Simulation summary

aqueous conversion of [Ti(C2O4)(H2O)4]⁺ (octahedral, doublet, ligand bound by 2 carboxyl O) to [Ti(C2HO4)(OH)(H2O)4]⁺ (octahedral, doublet, ligand bound by 1 carboxyl O, protonated at carboxyl O), balanced by liquid water; ligand, in any protonation state: oxalate by ωB97M-V/SMD//B3LYP-D4 with no outer waters (remark: not checked against measurements) → standard Gibbs energy change at 25 °C 29.2 kJ/mol
tetragonal AlTiN2 (space group I41/amd, No. 141), B bound to the Ti vacancy by r2SCAN (remark: not checked against measurements; the lone vacancy reconstructs, with one Al atom moved from its own site to a site of Ti) → log10 of the vacancies per host atom needed to trap half of the B (100 °C) -54.4, log10 of the vacancies per host atom needed to trap half of the B (400 °C) -30.2, log10 of the vacancies per host atom needed to trap half of the B (800 °C) -19.0
m-HfO2, complex of a nitrogen dopant on an oxygen site and copper in an interstitial position, charge +1, spin 1/2, on the O site with 3 Hf at a mean 2.08 Å, about C1 symmetry, nucleus: Hf with 6 O at 2.03 to 2.31 Å and 1 N at 2.09 Å, 3.19 Å from the atom with the most spin by PBEsol on HSE06 geometries → net spin on the atom (in its Voronoi cell) 0.008 electrons
hydroxylated (101) face of α-cristobalite SiO2 with 4.9 OH nm⁻² present as single silanols, band of the antisymmetric Al-C stretch of CH3 bonded to two Al (mixed with the symmetric Al-C stretch of CH3 bonded to Al; one mode per cell) at the reacting site after the step O-SiMe3* + Al2Me6 → O-Al2Me5* + SiMe4 (earlier: SiMe3(NMe2) binds at O-H and loses NMe2 as HNMe2), 1.6 nm² surface cell by PBEsol (remark: the product may have lower forms) → mean length of the stretching bonds 2.039 Å